Nb5Ge3 (I4/mcm), (112) surface, ending in Nb over 4 Ge; r2SCAN; WF 4.53 eV
Bi2WO6 (Aea2), neutral O vacancy, site 8b at 0.23 0.25 0.71, O-rich; r2SCAN; energy of formation with atoms fixed at their unrelaxed positions 4.18 eV; Δμ_tot 0.0 μ_B
monoclinic HfO2 (P21/c), In on Hf's site next to interstitial Li; HSE06 (remark: some electrons of In_Hf–Li_i(-2) may be the host's own; some electrons of Li_i(-1) may be the host's own); E_bind (E_F at the CBM, isolated defects minus complex) 0.28 eV
CsNaO3Ti (No. 63), Al on the Ti site; r²SCAN with HSE06 band edges; photoluminescence linewidth at room temperature for recombination of a conduction-band electron with the defect in charge state 0 0.56 eV